compound & space group & method & result \\
\hline
Ga2Al4O9 & P-3c1 & DFT-r2SCAN & bulk over shear modulus 1.78; longitudinal sound speed 9.45 km/s; transverse sound speed 5.36 km/s; mean sound speed 5.96 km/s; Debye temperature 857 K; minimum lattice thermal conductivity 2.6 W/(m K) \\
SnBi & Fmmm, no. 69 & r2SCAN+rVV10 & states at Fermi level with spin-orbit coupling 0.49 per eV per atom \\